First-principles data

We ran DFT-PBE on MoSe4Ta (P-3m1) and found that its density of states within about 0.4 eV of the Fermi level is 0.349 states/eV per atom. We ran DFT-PBE on β-Ta (P42/mnm) (+0.5% isotropic strain within the (001) plane) and found that its density of states within about 0.4 eV of the Fermi level is 0.880 states/eV per atom, its energy relative to the unstrained cell is 0.807 meV/atom and its mean in-plane stress, positive in tension is 1.420 GPa.